Simulation summary

## reaction TiI4* + SiCl3* → TiI3* + SiCl3I* on Si-terminated C49-TiSi2(021) (axes a < c < b)
harmonic transition-state theory on optB88-vdW//rev-vdW-DF2 results
remark: the same calculation in rev-vdW-DF2 missed its lab check on barriers; close to its periodic image, so may depend on the cell's size; further bonds break past the saddle
log10 of the backward rate constant in s⁻¹ (300 °C, per site at unit coverages): 11.4